Calculated properties

- NO(ads) on Si0.5Ge0.5(100)-(2×1)-H, with two H per dimer, one on each atom, associative (non-dissociative) adsorption at 0.82 nm⁻²: HSE06-D3//r2SCAN+rVV10 (remark: not checked against measurements; one random arrangement of the alloy; at best metastable, as a reacted form is lower in r2SCAN+rVV10) E_ads (negative for stable adsorption) -0.15 eV